Computed values

| Compound | Space group | System | Theory | Remark | ⁶⁹Ga isotropic hyperfine coupling [MHz] | ⁶⁹Ga anisotropic hyperfine parameter b (A∥ = a + 2b) [MHz] |
|---|---|---|---|---|---|---|
| wurtzite GaN | P63mc | N on Ga's site, charge -1, spin 1/2, about Cs symmetry, nucleus: Ga with 4 N at 1.91 to 1.98 Å, 3.0 Å from the atom with the most spin, mean of 2 alike | DD-PBE0 on HSE06 geometries | the isotropic part lacks core polarization | 63.9 | 4.78 |